Calculated properties

trigonal Ge5SiSn2 (space group P3m1) / DFT-PBE / mixing enthalpy with respect to P3m1 SnGe3 and P3m1 SnSi3 4.673 meV per atom
SnSi2Ge (space group P3m1) / DFT-PBEsol (remark: doubtful: it includes the strain energy of another functional's geometry) / mixing enthalpy with respect to P3m1 SnGe3 and P3m1 SnSi3 17.02 meV per atom